[r2SCAN+rVV10] Al2O12Si4 (No. 2): monolayer thickness between outermost atomic centers = 6.65 Å, d_interlayer (bulk) = 9.12 Å, d_min (interlayer, atom to atom) = 2.93 Å
[HSE] Hf2N2O (No. 139), interstitial H: (+1/-1) CTL above the VBM = 2.47 eV, (+1/-1) CTL below the CBM = 0.55 eV
[HSE] Be2O7Rb2Si2 (No. 34), (010) surface, Rb2O-terminated, with Si beneath, from the bulk band edges: electron affinity = -0.65 eV
[HSE] bixbyite In2O3, In vacancy hopping, q=-3 (remark: not checked against measurements): activation energy for one hop over the second-shortest distance (3.37 Å) = 2.07 eV
[r²SCAN] Ru (P63/mmc), Cr migration by the vacancy mechanism, hcp, on Ru's site, paired with a vacancy of Ru: energy barrier for three-dimensional migration = 2.06 eV, highest transition-state energy among solute hops = 1.30 eV, Q (diffusion) = 4.96 eV, vacancy formation energy (VFE) = 2.89 eV, binding energy between a solute atom and a vacancy (positive if favourable) = -0.01 eV
[r2SCAN+rVV10] Ti0.238Hf0.762Te2 (P-3m1), random alloy: mixing energy = 8.1 meV per atom, regular-solution interaction parameter = 0.133 eV per shared site, density ρ = 7.42 g/cm3, (V − V_Vegard)/V_Vegard = 0.2 %
[DD-RSH-CAM] Sr3Ga2P4 (C2/c), Li on Sr's site, site 4e at 0 0.1 0.25: (+1/-1) CTL above the VBM = 0.42 eV, (+1/-1) CTL below the CBM = 1.53 eV
[r²SCAN] AlGa3N4 (No. 8): atomic volume = 11.1 Å^3/atom
[r²SCAN] MnSi2 (No. 123), (001) surface, Si-terminated, with Mn beneath: displacement of surface silicon atoms away from the middle of the slab = 0.05 Å
[r2SCAN with HSE06 band edges] Ba2N3V (No. 64), Ni atom occupying a vanadium lattice site, in the growth that favours it most: ΔEf(q = -3) with the Fermi energy at the VBM = 7.77 eV
[HSE] 3C-CSi, La atom occupying a Si lattice site: spectral width of the emission at T = 300 K (h⁺ capture, initial q = -1) = 0.44 eV
[HSE] F4Mn (No. 14): calculated band gap energy Eg of the free-standing monolayer = 4.57 eV